DFT results

Vacancy-mediated beryllium diffusion in N1 Ti1 in Fm-3m, cubic (at a Ti lattice site with a paired Ti vacancy, rich limits bounded by the pure elements or by spontaneously forming vacancies, no competing compounds included) was studied in DFT-r2SCAN (remark: this method missed its lab check; diffusion in real samples may be far faster), where its Ea for diffusion, equilibrium cv, Ti-rich equals 5.16 eV and its Ea for diffusion, equilibrium cv, N-rich equals 2.95 eV.
Within optB86b-vdW on r2SCAN geometries, vacancy-mediated cadmium diffusion in Al in Fm-3m, cubic (substitutional on the Al site, paired with V_Al) (remark: the same calculation in r2SCAN missed its lab check on differences between solutes) is found to have an activation energy of diffusion with equilibrium vacancies of 0.99 eV and an Ea for diffusion at constant cv of 0.46 eV.
Within DFT-r2SCAN, Be migration by the vacancy mechanism in Ag in Fm-3m (on Ag's site, paired with a vacancy of Ag) (remark: this method missed its lab check on differences between solutes) is found to have an activation energy of diffusion with equilibrium vacancies of 1.12 eV and an Ea for diffusion at constant cv of 0.28 eV.
Vacancy-mediated tantalum diffusion in C1 Zr1 in Fm-3m, cubic (at a Zr lattice site with a paired Zr vacancy, rich limits bounded by the pure elements or by spontaneously forming vacancies, no competing compounds included) was studied in DFT-r2SCAN (remark: this method missed its lab check; a lower path may be missing; diffusion in real samples may be far faster), where its Ea for diffusion, equilibrium cv, Zr-rich equals 12.65 eV and its Ea for diffusion, equilibrium cv, C-rich equals 11.51 eV.
Within RPBE on r2SCAN geometries, vacancy-mediated manganese diffusion in Pd2 Si1 in P-62m, hexagonal (at a Pd lattice site with a paired Pd vacancy, rich limits bounded by the pure elements or by spontaneously forming vacancies, no competing compounds included) (remark: the same calculation in r2SCAN missed its lab check; diffusion in real samples may be far faster) is found to have an Ea for diffusion, equilibrium cv, Pd-rich of 2.41 eV and an Ea for diffusion, equilibrium cv, Si-rich of 1.42 eV.
Within PBEsol on r2SCAN geometries, vacancy-mediated rhodium diffusion in N1 Ti2 in P42/mnm, tetragonal (at a Ti lattice site with a paired Ti vacancy, rich limits bounded by the pure elements or by spontaneously forming vacancies, no competing compounds included) (remark: the same calculation in r2SCAN missed its lab check; diffusion in real samples may be far faster) is found to have an Ea for diffusion, equilibrium cv, Ti-rich of 5.85 eV and an Ea for diffusion, equilibrium cv, N-rich of 3.64 eV.
Vacancy-mediated vanadium diffusion in C1 W2 in P-31m, trigonal (at a W lattice site with a paired W vacancy, rich limits bounded by the pure elements or by spontaneously forming vacancies, no competing compounds included) was studied in optB86b-vdW on r2SCAN geometries (remark: the same calculation in r2SCAN missed its lab check; diffusion in real samples may be far faster), where its Ea for diffusion, equilibrium cv, W-rich equals 4.24 eV and its Ea for diffusion, equilibrium cv, C-rich equals 4.16 eV.
Vacancy-mediated antimony diffusion in Al3 Ni2 in P-3m1, trigonal (at an Al lattice site with a paired Al vacancy, rich limits bounded by the pure elements or by spontaneously forming vacancies, no competing compounds included) was studied in PBEsol on r2SCAN geometries (remark: the same calculation in r2SCAN missed its lab check; an upper bound; diffusion in real samples may be far faster), where its Ea for diffusion, equilibrium cv, Ni-rich equals 2.58 eV and its Ea for diffusion, equilibrium cv, Al-rich equals 3.62 eV.
Fe migration by the vacancy mechanism in ScAl in Pm-3m (on Sc's site, paired with a vacancy of Sc, rich limits set by the pure elements or spontaneous vacancies, ignoring other compounds) was studied in optB86b-vdW on r2SCAN geometries (remark: the same calculation in r2SCAN missed its lab check; may not be converged with the cell's size; diffusion in real samples may be far faster), where its Ea for diffusion, equilibrium cv, Sc-rich equals 2.39 eV and its Ea for diffusion, equilibrium cv, Al-rich equals 1.43 eV.
Within RPBE on r2SCAN geometries, Os migration by the vacancy mechanism in Zr in P63/mmc (on Zr's site, paired with a vacancy of Zr) (remark: the same calculation in r2SCAN missed its lab check on differences between solutes) is found to have an activation energy of diffusion with equilibrium vacancies of 2.78 eV and an Ea for diffusion at constant cv of 0.73 eV.
Vacancy-mediated vanadium diffusion in Si2 Zr1 in Cmcm, orthorhombic (Zr-site substitution with a V_Zr partner, c < a < b setting, rich conditions bounded by elemental references or zero vacancy formation energy, other phases neglected) was studied in DFT-r2SCAN (remark: this method missed its lab check; an upper bound; diffusion in real samples may be far faster), where its Ea for diffusion, equilibrium cv, Zr-rich equals 7.34 eV and its Ea for diffusion, equilibrium cv, Si-rich equals 5.76 eV.
Within DFT-r2SCAN, vacancy-mediated iron diffusion in Mo1 Si2 in I4/mmm, tetragonal (at a Mo lattice site with a paired Mo vacancy, rich limits bounded by the pure elements or by spontaneously forming vacancies, no competing compounds included) (remark: this method missed its lab check; may not be converged with the cell's size; an upper bound; diffusion in real samples may be far faster) is found to have an Ea for diffusion, equilibrium cv, Mo-rich of 10.22 eV and an Ea for diffusion, equilibrium cv, Si-rich of 8.81 eV.
Within PBEsol on r2SCAN geometries, vacancy-mediated iridium diffusion in Rh1 Si1 in Pnma, orthorhombic (solute Ir substituted for Si plus an Si vacancy as the starting pair, whose minimum-energy configuration has Ir on the Rh site, b < a < c, rich conditions bounded by the pure elements or by vacancies forming spontaneously, ignoring competing phases) (remark: the same calculation in r2SCAN missed its lab check; may not be converged with the cell's size; diffusion in real samples may be far faster) is found to have an Ea for diffusion, equilibrium cv, Rh-rich of 1.75 eV and an Ea for diffusion, equilibrium cv, Si-rich of 3.52 eV.
Within DFT-r2SCAN, vacancy-mediated sodium diffusion in N1 V2 in P-31m, trigonal (at a V lattice site with a paired V vacancy, rich limits bounded by the pure elements or by spontaneously forming vacancies, no competing compounds included) (remark: this method missed its lab check; diffusion in real samples may be far faster) is found to have an Ea for diffusion, equilibrium cv, V-rich of 5.10 eV and an Ea for diffusion, equilibrium cv, N-rich of 3.45 eV.
Be migration by the vacancy mechanism in TaN in P-6m2 (on N's site, paired with a vacancy of N, rich limits set by the pure elements or spontaneous vacancies, ignoring other compounds) was studied in PBEsol on r2SCAN geometries (remark: the same calculation in r2SCAN missed its lab check; may not be converged with the cell's size; diffusion in real samples may be far faster), where its Ea for diffusion, equilibrium cv, Ta-rich equals 5.14 eV and its Ea for diffusion, equilibrium cv, N-rich equals 7.81 eV.
Within DFT-r2SCAN, Y migration by the vacancy mechanism in Ni3Si in Pm-3m (on Ni's site, paired with a vacancy of Ni, rich limits set by the pure elements or spontaneous vacancies, ignoring other compounds) (remark: this method missed its lab check; diffusion in real samples may be far faster) is found to have an Ea for diffusion, equilibrium cv, Ni-rich of 2.18 eV and an Ea for diffusion, equilibrium cv, Si-rich of 1.60 eV.